Relaxed structures from a DFT study of Hf on W's site at the 1/2⟨111⟩ 71° mixed dislocation in W (Im-3m)

They can include metastable forms and reference structures, such as a clean host or a free molecule. Learned potentials proposed many of the starting structures, and made any amorphous part.

The defect in the dipole's cell (HfW608), relaxed in PBEsol with the first 417 atoms held:
609
Lattice="37.532 0 -0.4553 1.2473 31.2353 0.4388 0 0 8.1959" pbc="T T T"
W 36.922 8.81 -0.157
W 33.022 10.916 -0.154
W 36.726 13.341 -0.213
W 25.342 1.913 -0.13
W 33.29 2.059 -0.055
W 29.279 4.149 -0.1
W 21.42 4.219 -0.142
W 37.208 4.397 -0.07
W 25.363 6.362 -0.116
W 33.159 6.452 -0.11
W 17.566 6.561 -0.118
W 29.231 8.595 -0.12
W 21.526 8.669 -0.101
W 25.385 10.83 -0.106
W 17.797 11.057 -0.054
W 21.614 13.177 -0.065
W 37.399 0.061 0.01
W 13.908 8.953 -0.039
W 6.756 9.249 0.12
W 10.371 11.446 0.058
W 6.653 13.708 0.131
W 2.994 11.273 0.212
W 22.564 31.059 0.244
W 3.523 6.744 0.343
W 3.838 2.419 0.469
W 7.911 0.322 0.568
W 7.907 4.784 0.565
W 15.943 0.062 0.672
W 20.04 2.066 0.737
W 11.978 2.424 0.666
W 35.546 11.012 0.735
W 27.98 1.911 0.811
W 24.043 4.155 0.781
W 31.907 4.207 0.823
W 16.131 4.413 0.751
W 27.957 6.356 0.797
W 20.171 6.474 0.792
W 35.771 6.537 0.798
W 12.288 6.76 0.789
W 24.091 8.611 0.802
W 31.803 8.641 0.783
W 16.423 8.842 0.838
W 27.934 10.818 0.79
W 20.313 10.959 0.836
W 35.968 2.169 0.872
W 12.826 11.303 0.92
W 16.62 13.393 0.892
W 16.709 17.959 0.935
W 9.076 9.259 1.008
W 9.16 13.718 0.997
W 12.926 15.843 0.955
W 9.161 18.182 1.005
W 5.337 20.39 1.029
W 12.977 20.359 0.983
W 16.852 22.491 0.982
W 9.16 22.655 1.008
W 13.052 24.835 1.013
W 5.264 24.85 1.003
W 1.271 26.945 0.972
W 17.036 26.93 1.043
W 9.16 27.111 1.008
W 5.193 29.272 0.968
W 13.122 29.267 1.047
W 5.451 11.428 1.072
W 1.678 13.475 1.123
W 5.385 15.907 1.051
W 1.912 8.925 1.174
W 2.36 4.516 1.311
W 6.277 6.861 1.318
W 2.561 0.18 1.399
W 6.558 2.53 1.437
W 10.575 0.283 1.526
W 14.682 2.297 1.61
W 10.719 4.663 1.593
W 22.698 1.971 1.667
W 30.627 1.967 1.747
W 26.66 4.128 1.707
W 18.784 4.309 1.671
W 34.549 4.293 1.742
W 22.768 6.404 1.702
W 30.556 6.389 1.712
W 14.949 6.658 1.708
W 26.66 8.584 1.707
W 18.968 8.748 1.732
W 34.368 8.715 1.682
W 30.483 10.849 1.685
W 22.843 10.88 1.731
W 11.452 9.096 1.848
W 15.3 11.17 1.795
W 19.111 13.28 1.779
W 15.421 15.735 1.838
W 7.911 11.514 1.931
W 11.654 13.638 1.864
W 7.902 15.95 1.929
W 11.69 18.141 1.892
W 15.507 20.279 1.878
W 7.886 20.421 1.924
W 4.017 22.598 1.932
W 11.729 22.629 1.912
W 15.649 24.765 1.923
W 7.863 24.883 1.917
W 3.912 27.032 1.891
W 11.777 27.084 1.933
W 7.839 29.327 1.903
W 4.376 9.074 2.019
W 4.16 13.613 1.998
W 4.102 18.114 1.963
W 15.78 29.173 1.978
W 19.877 31.177 2.043
W 0.517 11.131 2.072
W 0.861 6.637 2.158
W 35.952 31.177 2.249
W 5.245 0.282 2.342
W 1.129 2.289 2.257
W 5.096 4.655 2.27
W 9.261 2.533 2.429
W 13.256 0.18 2.469
W 17.369 2.176 2.541
W 9.531 6.867 2.54
W 36.726 13.341 2.519
W 25.342 1.913 2.602
W 29.279 4.149 2.632
W 21.42 4.219 2.59
W 13.451 4.529 2.555
W 25.363 6.362 2.616
W 33.159 6.452 2.622
W 17.566 6.561 2.614
W 29.231 8.595 2.612
W 21.526 8.669 2.631
W 36.922 8.81 2.575
W 25.385 10.83 2.626
W 33.022 10.916 2.578
W 37.399 0.061 2.742
W 33.29 2.059 2.677
W 37.208 4.397 2.662
W 13.908 8.953 2.693
W 17.797 11.057 2.678
W 21.614 13.177 2.667
W 14.137 13.515 2.74
W 17.91 15.619 2.723
W 10.371 11.446 2.79
W 10.42 15.925 2.807
W 14.206 18.062 2.78
W 6.628 18.173 2.849
W 18.023 20.182 2.768
W 10.435 20.409 2.82
W 6.588 22.644 2.835
W 14.294 22.57 2.815
W 18.254 24.677 2.832
W 2.66 24.786 2.824
W 10.456 24.877 2.831
W 6.541 27.09 2.815
W 2.529 29.18 2.769
W 10.478 29.326 2.844
W 6.756 9.249 2.852
W 2.994 11.273 2.944
W 6.653 13.708 2.863
W 2.88 15.809 2.904
W 2.798 20.323 2.869
W 14.401 27.02 2.856
W 18.451 29.062 2.905
W 22.564 31.059 2.976
W 3.523 6.744 3.075
W 3.838 2.419 3.201
W 7.911 0.322 3.3
W 7.907 4.784 3.297
W 15.943 0.062 3.404
W 11.978 2.424 3.398
W 27.98 1.911 3.543
W 20.04 2.066 3.469
W 24.043 4.155 3.513
W 16.131 4.413 3.483
W 27.957 6.356 3.529
W 20.171 6.474 3.524
W 35.771 6.537 3.53
W 12.288 6.76 3.521
W 24.091 8.611 3.534
W 31.803 8.641 3.515
W 27.934 10.818 3.522
W 35.546 11.012 3.467
W 35.968 2.169 3.604
W 31.907 4.207 3.555
W 16.423 8.842 3.57
W 20.313 10.959 3.568
W 16.62 13.393 3.624
W 9.076 9.259 3.741
W 12.826 11.303 3.652
W 9.16 13.718 3.729
W 12.926 15.843 3.687
W 16.709 17.959 3.667
W 9.161 18.182 3.737
W 12.977 20.359 3.715
W 16.852 22.491 3.714
W 9.16 22.655 3.74
W 13.052 24.835 3.745
W 5.264 24.85 3.735
W 1.271 26.945 3.704
W 9.16 27.111 3.74
W 5.193 29.272 3.7
W 5.451 11.428 3.804
W 5.385 15.907 3.783
W 5.337 20.39 3.761
W 17.036 26.93 3.775
W 13.122 29.267 3.779
W 1.912 8.925 3.906
W 1.678 13.475 3.855
W 2.36 4.516 4.043
W 6.277 6.861 4.05
W 2.561 0.18 4.131
W 6.558 2.53 4.169
W 10.576 0.283 4.258
W 14.682 2.297 4.342
W 10.719 4.663 4.325
W 22.698 1.971 4.399
W 26.66 4.128 4.439
W 18.784 4.309 4.403
W 22.768 6.404 4.434
W 30.556 6.389 4.444
W 14.949 6.658 4.44
W 26.66 8.584 4.439
W 34.368 8.715 4.414
W 30.483 10.849 4.417
W 30.627 1.967 4.479
W 34.549 4.293 4.474
W 18.968 8.748 4.464
W 22.843 10.88 4.463
W 15.3 11.17 4.526
W 19.111 13.28 4.511
W 11.452 9.096 4.58
W 11.655 13.638 4.596
W 15.421 15.735 4.57
W 11.69 18.141 4.624
W 15.507 20.279 4.61
W 11.729 22.629 4.644
W 7.863 24.883 4.649
W 3.912 27.032 4.623
W 7.839 29.327 4.635
W 7.911 11.514 4.663
W 4.16 13.613 4.73
W 7.902 15.95 4.661
W 4.102 18.114 4.695
W 7.886 20.421 4.656
W 4.017 22.598 4.664
W 15.649 24.765 4.655
W 11.777 27.084 4.665
W 15.78 29.173 4.71
W 4.376 9.074 4.751
W 0.517 11.131 4.804
W 19.877 31.177 4.775
W 0.861 6.637 4.89
W 1.129 2.289 4.989
W 5.096 4.655 5.002
W 35.952 31.177 4.981
W 5.245 0.282 5.074
W 13.256 0.18 5.201
W 9.261 2.533 5.161
W 25.342 1.913 5.334
W 17.369 2.176 5.273
W 21.42 4.219 5.322
W 13.451 4.529 5.287
W 25.363 6.362 5.348
W 17.566 6.561 5.346
W 9.53 6.866 5.272
W 29.231 8.595 5.344
W 36.922 8.81 5.307
W 33.022 10.916 5.31
W 36.726 13.341 5.251
W 33.29 2.059 5.409
W 29.279 4.149 5.364
W 37.207 4.397 5.394
W 33.159 6.452 5.354
W 21.526 8.669 5.363
W 13.908 8.953 5.425
W 25.385 10.83 5.358
W 17.797 11.057 5.41
W 21.614 13.177 5.399
W 37.399 0.061 5.474
W 10.371 11.446 5.522
W 14.137 13.515 5.472
W 17.91 15.619 5.455
W 10.42 15.925 5.539
W 14.206 18.062 5.511
W 18.023 20.182 5.5
W 14.294 22.57 5.547
W 6.541 27.09 5.547
W 2.529 29.18 5.501
W 6.756 9.249 5.584
W 6.653 13.708 5.595
W 2.88 15.809 5.636
W 6.628 18.173 5.581
W 2.798 20.323 5.601
W 10.435 20.409 5.552
W 6.588 22.644 5.567
W 18.254 24.677 5.564
W 2.66 24.786 5.556
W 10.456 24.877 5.563
W 14.401 27.02 5.588
W 18.451 29.062 5.637
W 10.478 29.326 5.576
W 2.994 11.273 5.676
W 22.564 31.059 5.708
W 3.523 6.744 5.807
W 3.838 2.419 5.933
W 7.911 0.322 6.032
W 7.907 4.784 6.029
W 15.943 0.062 6.136
W 11.978 2.424 6.13
W 20.04 2.066 6.201
W 24.043 4.155 6.245
W 16.131 4.413 6.215
W 31.803 8.641 6.246
W 35.546 11.012 6.199
W 27.98 1.911 6.275
W 35.968 2.169 6.336
W 31.907 4.207 6.287
W 27.957 6.356 6.261
W 20.171 6.474 6.256
W 35.771 6.537 6.262
W 12.288 6.76 6.253
W 24.091 8.611 6.266
W 16.423 8.842 6.302
W 27.934 10.818 6.254
W 20.313 10.959 6.3
W 12.826 11.303 6.384
W 16.62 13.393 6.356
W 12.926 15.843 6.419
W 16.709 17.959 6.399
W 12.977 20.359 6.447
W 16.852 22.491 6.446
W 1.271 26.945 6.436
W 5.193 29.272 6.432
W 9.076 9.26 6.472
W 5.451 11.428 6.536
W 9.16 13.718 6.46
W 5.385 15.907 6.515
W 9.161 18.182 6.469
W 5.337 20.39 6.493
W 9.16 22.655 6.472
W 13.052 24.835 6.477
W 5.264 24.85 6.467
W 17.036 26.93 6.507
W 9.16 27.111 6.472
W 13.122 29.267 6.511
W 1.912 8.925 6.638
W 1.678 13.475 6.587
W 2.36 4.516 6.775
W 6.277 6.861 6.782
W 2.561 0.18 6.863
W 6.558 2.53 6.901
W 10.575 0.283 6.99
W 22.698 1.971 7.132
W 14.682 2.297 7.074
W 18.784 4.309 7.135
W 10.719 4.663 7.057
W 34.368 8.715 7.146
W 30.483 10.849 7.149
W 30.627 1.967 7.211
W 26.66 4.128 7.171
W 34.549 4.293 7.206
W 22.768 6.404 7.166
W 30.556 6.389 7.176
W 14.949 6.658 7.172
W 26.66 8.584 7.171
W 18.968 8.748 7.196
W 22.843 10.88 7.195
W 19.111 13.28 7.243
W 11.452 9.096 7.312
W 15.3 11.17 7.259
W 11.654 13.638 7.328
W 15.421 15.735 7.302
W 15.507 20.279 7.342
W 7.911 11.514 7.395
W 7.902 15.95 7.393
W 4.102 18.114 7.427
W 11.69 18.141 7.356
W 7.886 20.421 7.388
W 4.017 22.598 7.396
W 11.729 22.629 7.376
W 15.649 24.765 7.387
W 7.863 24.883 7.381
W 3.912 27.032 7.355
W 11.777 27.084 7.397
W 15.78 29.173 7.442
W 7.839 29.327 7.367
W 4.376 9.074 7.483
W 0.517 11.131 7.536
W 4.16 13.613 7.462
W 19.877 31.177 7.507
W 0.861 6.637 7.622
W 1.129 2.289 7.721
W 5.096 4.655 7.734
W 35.952 31.177 7.713
W 5.245 0.282 7.806
W 13.256 0.18 7.933
W 9.261 2.532 7.893
W 17.369 2.176 8.005
W 13.451 4.529 8.019
W 9.531 6.866 8.004
W 14.137 13.515 8.204
W 17.91 15.619 8.187
W 14.206 18.062 8.244
W 18.023 20.182 8.232
W 2.529 29.18 8.234
W 10.42 15.925 8.271
W 6.628 18.173 8.313
W 2.798 20.323 8.333
W 10.435 20.409 8.284
W 6.588 22.644 8.299
W 14.294 22.57 8.279
W 18.254 24.677 8.296
W 2.66 24.786 8.288
W 10.456 24.877 8.295
W 14.401 27.02 8.32
W 6.541 27.09 8.279
W 10.478 29.326 8.308
W 2.88 15.809 8.368
W 18.451 29.062 8.369
W 29.192 13.066 -0.136
W 26.321 24.371 0.2
W 22.374 26.706 0.164
W 26.562 28.708 0.291
W 30.578 30.961 0.373
W 30.747 26.607 0.451
W 34.697 28.953 0.456
W 35.299 20.108 0.638
W 34.962 24.602 0.553
W 35.431 15.555 0.688
W 31.657 17.628 0.719
W 31.462 22.165 0.699
W 24.13 13.095 0.821
W 31.718 13.126 0.75
W 27.918 15.288 0.783
W 24.161 17.591 0.849
W 27.892 19.713 0.787
W 20.398 15.501 0.876
W 20.515 20.065 0.918
W 24.345 22.132 0.868
W 1.453 22.522 1.031
W 20.874 24.58 1.007
W 1.59 18.018 1.078
W 25.108 26.575 1.134
W 21.14 28.94 1.105
W 25.244 30.957 1.19
W 29.268 28.719 1.282
W 33.263 31.063 1.315
W 29.572 24.418 1.421
W 33.471 26.73 1.403
W 37.386 29.071 1.386
W 37.805 20.226 1.522
W 33.903 22.313 1.532
W 37.583 24.701 1.459
W 34.229 13.222 1.634
W 37.92 15.685 1.568
W 34.138 17.765 1.589
W 30.357 19.824 1.635
W 26.659 13.055 1.709
W 30.435 15.333 1.662
W 26.66 17.519 1.714
W 26.712 21.967 1.722
W 22.892 15.39 1.758
W 19.198 17.843 1.821
W 22.983 19.926 1.794
W 19.394 22.396 1.875
W 23.542 24.476 1.932
W 19.691 26.825 1.964
W 23.846 28.812 2.053
W 27.909 30.92 2.148
W 27.92 26.47 2.159
W 31.993 28.832 2.245
W 36.149 26.842 2.329
W 36.433 22.427 2.414
W 32.311 24.504 2.372
W 32.939 15.431 2.541
W 36.624 17.898 2.471
W 32.822 19.965 2.5
W 29.192 13.066 2.597
W 25.4 15.308 2.639
W 29.166 17.528 2.583
W 29.043 22.013 2.628
W 21.679 17.716 2.705
W 25.432 19.779 2.659
W 21.903 22.282 2.75
W 26.317 24.38 2.934
W 22.375 26.706 2.897
W 26.562 28.711 3.024
W 30.577 30.962 3.105
W 30.746 26.606 3.179
W 34.699 28.954 3.188
W 34.964 24.602 3.284
W 35.432 15.555 3.419
W 31.656 17.631 3.448
W 35.301 20.109 3.369
W 31.443 22.175 3.418
W 31.718 13.125 3.482
W 27.918 15.287 3.514
W 27.898 19.721 3.514
W 24.13 13.095 3.554
W 20.398 15.501 3.607
W 24.161 17.59 3.579
W 20.513 20.065 3.65
W 24.35 22.131 3.596
W 20.874 24.581 3.739
W 1.59 18.018 3.81
W 1.451 22.522 3.763
W 21.14 28.94 3.837
W 25.111 26.573 3.867
W 25.245 30.957 3.922
W 29.269 28.72 4.014
W 33.263 31.064 4.048
W 29.565 24.414 4.122
W 33.47 26.731 4.135
W 37.386 29.071 4.119
W 37.583 24.701 4.192
W 37.92 15.685 4.301
W 34.138 17.765 4.323
W 37.805 20.225 4.255
W 33.908 22.316 4.264
W 26.66 13.054 4.441
W 34.229 13.222 4.367
W 30.436 15.333 4.396
W 26.658 17.515 4.447
W 30.363 19.815 4.369
W 26.713 21.965 4.445
W 22.892 15.39 4.49
W 22.983 19.926 4.526
W 19.198 17.843 4.554
W 19.394 22.396 4.607
W 23.545 24.475 4.664
W 19.691 26.825 4.696
W 23.844 28.813 4.785
W 27.923 26.474 4.889
W 27.909 30.919 4.88
W 31.995 28.836 4.976
W 36.43 22.427 5.146
W 32.316 24.503 5.099
W 36.149 26.842 5.061
W 36.624 17.898 5.202
W 32.824 19.97 5.226
W 29.192 13.066 5.328
W 32.939 15.431 5.272
W 29.16 17.529 5.31
W 29.046 22.022 5.296
W 25.4 15.309 5.37
W 21.679 17.717 5.437
W 25.435 19.773 5.383
W 21.895 22.281 5.48
W 22.375 26.705 5.629
W 26.34 24.373 5.669
W 26.561 28.709 5.756
W 30.577 30.963 5.837
W 30.749 26.61 5.908
W 34.698 28.954 5.921
W 34.964 24.603 6.017
W 35.3 20.109 6.102
W 31.432 22.171 6.143
W 31.718 13.125 6.214
W 27.918 15.287 6.247
W 35.431 15.555 6.152
W 31.653 17.634 6.181
W 27.906 19.731 6.246
W 24.13 13.096 6.286
W 20.398 15.501 6.34
W 24.161 17.59 6.312
W 24.34 22.129 6.323
W 20.513 20.064 6.383
W 1.59 18.018 6.542
W 1.452 22.523 6.496
W 20.873 24.581 6.472
W 25.111 26.571 6.597
W 21.14 28.94 6.569
W 29.268 28.719 6.747
W 25.244 30.957 6.655
W 29.594 24.459 6.814
W 33.264 31.065 6.78
W 37.583 24.7 6.924
W 33.47 26.728 6.868
W 37.386 29.071 6.851
W 37.92 15.685 7.033
W 37.804 20.226 6.987
W 33.906 22.315 6.994
W 34.229 13.221 7.099
W 30.435 15.334 7.126
W 34.137 17.766 7.053
W 30.368 19.805 7.095
W 26.659 13.055 7.173
W 22.892 15.39 7.222
W 26.657 17.514 7.177
W 26.661 21.946 7.158
W 19.198 17.844 7.286
W 22.983 19.924 7.258
W 19.393 22.396 7.34
W 23.542 24.475 7.396
W 19.691 26.825 7.428
W 23.844 28.813 7.517
W 27.921 26.47 7.625
W 27.909 30.919 7.612
W 31.991 28.83 7.709
W 32.308 24.5 7.833
W 36.149 26.842 7.793
W 36.624 17.898 7.935
W 36.428 22.428 7.878
W 32.938 15.434 8.003
W 29.163 17.53 8.045
W 32.821 19.967 7.96
W 25.4 15.31 8.103
W 25.433 19.776 8.12
Hf 29.016 22.076 8.059
W 21.678 17.716 8.169
W 21.904 22.282 8.214
